First-principles data

compound & space group & system & functional & result \\
\hline
TaAs & I41md & +0.8% biaxial strain in the (001) plane & DFT-PBEsol & E(ε) − E(0) 1.919 meV atom⁻¹; mean in-plane stress (negative in compression) 2.538 GPa \\
ordered Sn0.25Si0.25Ge0.5 & P-4m2, tetragonal & uniaxial [100] strain of -3% & GFN1-xTB (tight binding) & E(ε) − E(0) 5.318 meV atom⁻¹; tension-positive uniaxial stress -2.318 GPa \\
ZnHgCdS3 & P3m1, trigonal & ε_biax = +2% in the (0001) plane & DFT-r2SCAN & E(ε) − E(0) 5.427 meV atom⁻¹; mean in-plane stress (negative in compression) 1.955 GPa \\
ZnCd2NiMg2 & F222, orthorhombic & uniaxial [100] strain of +1% & PET-OMat-S (machine-learned potential) & E(ε) − E(0) 0.376 meV atom⁻¹; tension-positive uniaxial stress 0.649 GPa \\